compound  system  theory  remark  result
amorphous gallium zinc oxide with an atomic Ga:Zn ratio of 1:1  O atom (bonded to 1 Ga and 3 Zn; 2.78 Å from the defect) at an O vacancy holding two H (charge +2; as one H on metal and a hydroxyl; the missing O was bonded to 2 Ga and 1 Zn; nearest metals Ga at 1.7 Å, Ga at 2.1 Å, Zn at 2.2 Å, Zn at 3.3 Å and Zn at 3.5 Å)  HSE06 on r²SCAN geometries  such values missed their lab check; a learned potential made the glass  electric quadrupole coupling constant C_Q of the O-17 nucleus -2.65 MHz
layered hexagonal (held flat) AlN with Mg on 8.33% of the cation sites and Ti on 8.33% of the cation sites  clamped to the wurtzite phase's (0001) plane at -3% biaxial strain, one quasi-random Al40Mg4Ti4N48 cell  HSE06 on r²SCAN+rVV10 geometries  not checked against measurements  energy relative to the wurtzite film 560.3 meV per formula unit